Calculated properties

With PBEsol ΔSCF on HSE06 geometries, we obtain for an N atom (bonded to 3 Si at 1.68 to 1.77 Å; bonded to the added Si; 6.5 Å into the amorphous Si3N4 from the other interface) at interstitial Si (charge 0; 6.6 Å into the amorphous Si3N4 from the interface) in a stack of SiO2 on Si3N4 (remark: atoms' shifts narrowly missed their lab check; one small model of the interface; includes a wider rearrangement of the stack; a bond of the stack has broken) a final-state contribution to the N 1s core-level shift relative to the same atom without the defect of -0.42 eV.